Q: What does r2SCAN on HSE06 geometries give for a vacancy–vacancy defect pair (V_O–V_O) in zircon (ZrSiO4) (charge -1, spin 1/2, about C2 symmetry, nucleus: Si with 3 O at 1.68 to 1.69 Å, 3.32 Å from the atom with the most spin, mean of 2 alike) (remark: this charge is never the stable one)?
A: The net spin within the atom's Voronoi cell is 0.015 electrons.

Task: estimate the PBEsol on HSE06 geometries result for Si on Hf's site next to a vacancy of O in HfSiO4 (space group I41/amd) (charge -1, spin 1/2, about C1 symmetry, nucleus: Si with 3 O at 1.74 to 1.76 Å, part of the defect and with the most spin).
Answer: net spin within the atom's Voronoi cell 0.582 electrons

Q: What does r2SCAN on HSE06 geometries give for molybdenum replacing zirconium in monoclinic zirconia (charge +1, spin 1/2, about C1 symmetry, nucleus: Zr with 7 O at 2.03 to 2.28 Å, 3.32 Å from the atom with the most spin)?
A: The net spin within the atom's Voronoi cell is 0.002 electrons.

Task: estimate the DD-PBE0 on HSE06 geometries result for cadmium replacing germanium in rutile germanium dioxide (space group No. 136) (charge 0, spin 1, about D2h symmetry, nucleus: Cd with 6 O at 2.04 to 2.06 Å, part of the defect and with the most spin).
Answer: net spin within the atom's Voronoi cell 0.323 electrons

Task: estimate the r2SCAN on HSE06 geometries result for tantalum replacing hafnium in HZO (space group No. 7) (polar orthorhombic phase, Hf and Zr in alternate (001) planes, charge -1, spin 1, about C1 symmetry, nucleus: Hf with 7 O at 2.05 to 2.27 Å, 3.53 Å from the atom with the most spin).
Answer: net spin within the atom's Voronoi cell 0.007 electrons

Q: What does DD-PBE0 on HSE06 geometries give for nickel replacing yttrium in bixbyite yttrium oxide (charge -2, spin 1/2, on the Y site with 6 O at a mean 2.28 Å, about C1 symmetry, nucleus: Ni with 3 O at 2.01 to 2.06 Å, part of the defect and with the most spin)?
A: The net spin within the atom's Voronoi cell is 1.024 electrons.

Task: estimate the PBEsol on HSE06 geometries result for iridium replacing tin in tetragonal rutile tin dioxide (charge +1, spin 1, about D2h symmetry, nucleus: Sn with 6 O at 2.06 to 2.12 Å, 3.73 Å from the atom with the most spin, mean of 4 alike).
Answer: net spin within the atom's Voronoi cell 0.000 electrons

Q: What does PBEsol on HSE06 geometries give for a hydrogen–scandium defect pair (H_i–Sc_Hf) in monoclinic hafnium oxide (charge -1, spin 1/2, about C1 symmetry, nucleus: Sc with 7 O at 2.10 to 2.23 Å and 1 H at 2.38 Å, part of the defect, 4.14 Å from the atom with the most spin) (remark: this charge is never the stable one)?
A: The net spin within the atom's Voronoi cell is 0.020 electrons.